Computed values

| Formula | Symmetry | Case | Theory | Result |
|---|---|---|---|---|
| Sn3Si5 | R3m | -2% biaxial strain in the (0001) plane | PET-OMat-S (machine-learned potential) | energy relative to the unstrained cell 9.327 meV/atom; mean in-plane stress, positive in tension -2.954 GPa |
| CdSiMoO6 | P312 | +3.6% uniaxial strain along [1-100] | PET-OMat-S+D3(BJ) (machine-learned potential) | energy relative to the unstrained cell 9.196 meV/atom; uniaxial stress, positive in tension 7.154 GPa |
| ordered Sn0.5Ge0.5O2 | Cmmm | (001)-plane biaxial strain: +2%, cell clamped out of plane | PBEsol+D3(BJ) | energy relative to the unstrained cell 10.56 meV/atom; mean in-plane stress, positive in tension 7.245 GPa |
| ordered Ge1.5Si1.5N4 | Pm | under biaxial strain of +1.5% in the (001) plane | MACE-MPA-0+D3(BJ) (machine-learned potential) | energy relative to the unstrained cell 6.092 meV/atom; mean in-plane stress, positive in tension 5.560 GPa |
| Ruddlesden-Popper Sr3Fe2O6 | - | under biaxial strain of +2.4% in the (110) plane | PET-OMat-S (machine-learned potential) | energy relative to the unstrained cell 11.58 meV/atom; mean in-plane stress, positive in tension 5.139 GPa |
| Pb5SnSe6 | P2/m | under biaxial strain of +0.8% in the (010) plane | PET-OMat-S (machine-learned potential) | energy relative to the unstrained cell 0.950 meV/atom; mean in-plane stress, positive in tension 0.618 GPa |
| ordered CdSe0.75S0.25 | Pm-3m | under biaxial strain of -1% in the (001) plane | PET-OMAD-S (machine-learned potential) | energy relative to the unstrained cell 2.068 meV/atom; mean in-plane stress, positive in tension -1.558 GPa |
| TaSiC2 | Pm | (001)-plane biaxial strain: +2%, cell clamped out of plane | MACE-MPA-0 (machine-learned potential) | energy relative to the unstrained cell 11.06 meV/atom; mean in-plane stress, positive in tension 6.847 GPa |